In-Ga-Zn oxide (amorphous, 4:1:1 metal atomic ratio), Ga atom (bonded to 4 O; to 5 O without the defect; 3.01 Å from the defect) at interstitial H (charge -1; as H on metal; nearest metals In at 1.8 Å, In at 2.1 Å, Zn at 2.2 Å, Zn at 2.8 Å and Ga at 3.0 Å); r²SCAN (remark: such values missed their lab check; a learned potential made the glass; the structure isn't a minimum in HSE06; usually not the lowest form at this charge); ⁷¹Ga C_Q: 24.2 MHz; quadrupole asymmetry parameter η: 0.68
low-density amorphous InGaZnO$_4$ (5.53 g/cm³), Ga atom (bonded to 4 O at 1.83 to 1.98 Å), defect-free, quenched sample 6; HSE06 on r2SCAN geometries (remark: such values missed their lab check; a learned potential made the glass); ⁷¹Ga C_Q: 22.0 MHz
a-GaZnO (Ga:Zn = 1:2), Ga atom (with a share of the trapped electrons; neighbours O at 1.92, 1.92 and 1.97 Å; nearest metal Zn at 2.57 Å; 1.65 Å from the defect) at an O vacancy (charge 0; the missing O was bonded to 1 Ga and 3 Zn; nearest metals Zn at 1.5 Å, Ga at 1.7 Å, Zn at 2.0 Å, Zn at 3.1 Å and Zn at 3.2 Å); r²SCAN (remark: such values missed their lab check; a learned potential made the glass); ⁷¹Ga C_Q: -21.7 MHz; quadrupole asymmetry parameter η: 0.30
a-InGaO (In:Ga = 1:1), Ga atom (bonded to 4 O; 2.80 Å from the defect) at interstitial H (charge +1; as a hydroxyl; nearest metals In at 2.6 Å, Ga at 2.8 Å, In at 2.8 Å, Ga at 3.0 Å and Ga at 3.0 Å); LAK on r2SCAN geometries (remark: such values missed their lab check; a learned potential made the glass); ⁷¹Ga C_Q: 22.2 MHz
In-Ga-Zn oxide (amorphous, 2:3:1 metal atomic ratio), Ga atom (bonded to 4 O; 3.26 Å from the defect) at interstitial H (charge -1; as a hydroxyl; nearest metals Zn at 2.4 Å, In at 2.5 Å, In at 2.5 Å, In at 2.6 Å and In at 2.9 Å); LAK on r2SCAN geometries (remark: such values missed their lab check; a learned potential made the glass; metals trap two of the electrons, and in HSE06 such forms are almost never as stable as charge +1; includes a lasting rearrangement of the glass; the sign means little, as η is near 1); ⁷¹Ga C_Q: -10.0 MHz
In-Ga-Zn oxide (amorphous, 3:1:2 metal atomic ratio), Ga atom (bonded to 4 O; 2.82 Å from the defect) at interstitial H (charge +1; as a hydroxyl; nearest metals In at 2.6 Å, In at 2.7 Å, In at 2.8 Å, Ga at 2.8 Å and In at 2.9 Å); LAK on r2SCAN geometries (remark: such values missed their lab check; a learned potential made the glass); ⁷¹Ga C_Q: 11.6 MHz
In-Ga-Zn oxide (amorphous, 2:1:2 metal atomic ratio), Ga atom (bonded to 5 O; 3.49 Å from the defect) at interstitial H (charge -1; as H on metal; nearest metals Ga at 1.6 Å, Ga at 2.1 Å, Zn at 2.9 Å, Ga at 3.2 Å and Ga at 3.2 Å); LAK on r2SCAN geometries (remark: such values missed their lab check; a learned potential made the glass; usually not the lowest form at this charge); ⁷¹Ga C_Q: 18.5 MHz
amorphous Ga2O3, Ga atom (bonded to 5 O at 1.84 to 2.02 Å), defect-free, quenched sample 1; r²SCAN (remark: such values missed their lab check; a learned potential made the glass); ⁷¹Ga C_Q: -20.3 MHz; quadrupole asymmetry parameter η: 0.61
In-Ga-Zn oxide (amorphous, 1:1:4 metal atomic ratio), Ga atom (bonded to 4 O; 3.32 Å from the defect) at interstitial H (charge -1; as H on metal; nearest metals Zn at 1.6 Å, Zn at 1.9 Å, Zn at 2.6 Å, Zn at 2.8 Å and Zn at 2.9 Å); HSE06 on r2SCAN geometries (remark: such values missed their lab check; a learned potential made the glass; usually not the lowest form at this charge; includes a lasting rearrangement of the glass); ⁷¹Ga C_Q: 24.4 MHz
a-InGaO (In:Ga = 1:2), Ga atom (bonded to 5 O; 2.93 Å from the defect) at interstitial H (charge -1; as a hydroxyl; nearest metals Ga at 2.3 Å, Ga at 2.5 Å, In at 2.7 Å, Ga at 2.9 Å and In at 3.1 Å); LAK on r2SCAN geometries (remark: such values missed their lab check; a learned potential made the glass; metals trap two of the electrons, and in HSE06 such forms are almost never as stable as charge +1); ⁷¹Ga C_Q: -32.8 MHz
In-Ga-Zn oxide (amorphous, 1:3:2 metal atomic ratio), Ga atom (bonded to 4 O; to 5 O without the defect; 3.23 Å from the defect) at an O vacancy (charge +2; the missing O was bonded to 1 In, 1 Ga and 1 Zn; nearest metals In at 2.4 Å, Zn at 2.4 Å, Ga at 3.2 Å, Ga at 3.3 Å and In at 3.4 Å); r²SCAN (remark: such values missed their lab check; a learned potential made the glass; includes a lasting rearrangement of the glass); ⁷¹Ga C_Q: 15.8 MHz; quadrupole asymmetry parameter η: 0.84
In-Ga-Zn oxide (amorphous, 5:1:3 metal atomic ratio), Ga atom (bonded to 4 O at 1.84 to 1.90 Å), defect-free, quenched sample 4; r2SCAN with semicore states (remark: such values missed their lab check; a learned potential made the glass); ⁷¹Ga C_Q: -9.3 MHz
In-Ga-Zn oxide (amorphous, 5:1:6 metal atomic ratio), Ga atom (bonded to 4 O at 1.83 to 1.90 Å), defect-free, quenched sample 3; r2SCAN with semicore states (remark: such values missed their lab check; a learned potential made the glass); ⁷¹Ga C_Q: 18.5 MHz
In-Ga-Zn oxide (amorphous, 3:1:1 metal atomic ratio), Ga atom (bonded to 4 O; to 5 O without the defect; 3.88 Å from the defect) at interstitial H (charge +1; as a hydroxyl; nearest metals In at 2.6 Å, Zn at 2.7 Å, In at 2.7 Å, Ga at 2.7 Å and In at 2.8 Å); HSE06 on r2SCAN geometries (remark: such values missed their lab check; a learned potential made the glass); ⁷¹Ga C_Q: 20.6 MHz
In-Ga-Zn oxide (amorphous, 2:1:3 metal atomic ratio), Ga atom (bonded to 5 O; 3.49 Å from the defect) at interstitial H (charge -1; as H on metal; nearest metals Zn at 1.6 Å, Zn at 1.7 Å, In at 2.9 Å, In at 3.1 Å and Zn at 3.3 Å); HSE06 on r2SCAN geometries (remark: such values missed their lab check; a learned potential made the glass; usually not the lowest form at this charge); ⁷¹Ga C_Q: 15.0 MHz
In-Ga-Zn oxide (amorphous, 1:4:1 metal atomic ratio), Ga atom (bonded to 4 O; 2.93 Å from the defect) at an O vacancy (charge +2; the missing O was bonded to 1 In and 2 Ga; nearest metals Ga at 2.1 Å, Ga at 2.3 Å, Ga at 2.5 Å, In at 2.9 Å and Ga at 2.9 Å); r²SCAN (remark: such values missed their lab check; a learned potential made the glass); ⁷¹Ga C_Q: 17.7 MHz; quadrupole asymmetry parameter η: 0.51